Calculated properties

YRh4B4 [P42/nmc] by r2SCAN => Y c-axis RMS displacement at 298 K 0.066 angstrom, u<sub>rms</sub> of Y perpendicular to c at 298 K 0.078 angstrom, Rh c-axis RMS displacement at 298 K 0.067 angstrom, u<sub>rms</sub> of Rh perpendicular to c at 298 K 0.067 angstrom, B c-axis RMS displacement at 298 K 0.085 angstrom, u<sub>rms</sub> of B perpendicular to c at 298 K 0.082 angstrom
Ga<sub>2</sub>Rh<sub>2</sub>Sr [#70] by r2SCAN + SOC (remark: The undoped crystal's own electrons and holes change the coefficient by 10 μV/K or more up to 10¹⁹ per cm³ at 300 K, up to 10²⁰ at 600 K and up to 10²¹ at 900 K, and the second set's often at heavier doping and lower temperature too. Those values, of which some even have their sign reversed, hang on the gap, and on giving electrons and holes the same relaxation time. HSE06 gives these bands a gap of 0.05 eV) => intrinsic Seebeck coefficient along the a axis at room temperature 40 μV/K, intrinsic Seebeck coefficient along the a axis at 600 K 86 μV/K, intrinsic Seebeck coefficient along the a axis at 900 K 42 μV/K, undoped thermopower at room temperature with ∇T along b -42 μV/K, undoped thermopower at 600 K with ∇T along b -11 μV/K, undoped thermopower at 900 K with ∇T along b 14 μV/K